Simulation summary

crystal; space group; theory; remark; result
α-AgCuO4P; -; r²SCAN; -; mean Cu spin magnetic moment including the spin polarization it induces 1 Bohr magnetons
trigonal thallium zinc chromium fluoride TlZnCrF6; P312; r2SCAN+U; -; mean Cr spin magnetic moment including the spin polarization it induces 3 Bohr magnetons
Cs3Fe2Cl9; P-3m1; r2SCAN+U+rVV10; -; mean Fe spin magnetic moment including the spin polarization it induces 5 Bohr magnetons
monoclinic cesium chromium vanadium selenide CsCr3V2Se8; C2/m; r²SCAN; -; mean V spin magnetic moment including the spin polarization it induces 2 Bohr magnetons
rhombohedral chromium bromide CrBr3; R-3; r2SCAN+U+rVV10; -; mean Cr spin magnetic moment including the spin polarization it induces 3 Bohr magnetons
monoclinic manganese tin fluoride Mn2SnF8; C2/m; r2SCAN+U; -; mean Mn spin magnetic moment including the spin polarization it induces 5 Bohr magnetons
cubic LiGdPdSn intermetallic; F-43m; r²SCAN; -; mean Gd spin magnetic moment including the spin polarization it induces 7 Bohr magnetons
orthorhombic RhPt3 intermetallic; Pmmm; r²SCAN; -; mean Rh spin magnetic moment including the spin polarization it induces 0.98 Bohr magnetons
tetragonal CuIMnO6; P42nm; r²SCAN; -; "mean Cu spin magnetic moment including the spin polarization it induces 0.87 Bohr magnetons; mean Mn spin magnetic moment including the spin polarization it induces 3.74 Bohr magnetons"
orthorhombic terbium cobalt silicide TbCoSi; Pnma; r²SCAN; With all its spins parallel, the crystal lies 35 meV per spin above this order in r2SCAN, which is far less than in the model. So its spins don't follow the model, and none of these values can be relied on; mean Co spin magnetic moment including the spin polarization it induces 0.75 Bohr magnetons
monoclinic ClLiMoO4V; P21/m; r2SCAN+U; -; mean V spin magnetic moment including the spin polarization it induces 3 Bohr magnetons
tetragonal Cu2GdO2Te2Y; P4mm; r²SCAN; -; mean Gd spin magnetic moment including the spin polarization it induces 7 Bohr magnetons